First-principles data

the reactant complex of the gas-phase protolysis InF2I + HI → InFI2 + HF, singlet
functional: ωB97X-D3(BJ)
length of the In–F bond that is cleaved in the reaction: 1.96 Å
indium-fluorine bond order from Mayer analysis for the bond that the reaction breaks: 0.79
length of the H–I bond that is cleaved in the reaction: 1.61 Å
hydrogen-iodine bond order from Mayer analysis for the bond that the reaction breaks: 0.95
In-I internuclear distance for the bond formed in going from reactants to products: 2.93 Å
Mayer bond order (MBO) of the In–I bond created during the reaction: 0.37

protonolysis reaction InF3(g) + H2O2(g) → In(OOH)F2(g) + HF(g)
functional: ωB97X-D3(BJ)
length of the first reactant's indium–fluorine bond undergoing reaction: 1.92 Å
In–F Mayer bond order in the first reactant (reacting bond): 0.91
In Hirshfeld charge (first reactant): 0.99 e
R_H–O (reacting bond in reactant 2): 0.97 Å
second-reactant Mayer bond order for the H–O bond that undergoes reaction: 0.98